Simulation summary

Formula & Space group & Case & Theory & Remark & Surface energy [J/m2] \\
\hline
Ta$_3$Mo & Fm$\bar{3}$m & (110) surface plane, thickness t = 6.9 Å & HSE & doubtful: it includes the strain energy of another functional's geometry & 2.77 \\
scheelite-type CsTcO$_4$ & I4$_1$/a & (001) surface plane, thickness t = 10.4 Å & GGA-PBEsol & - & 0.11 \\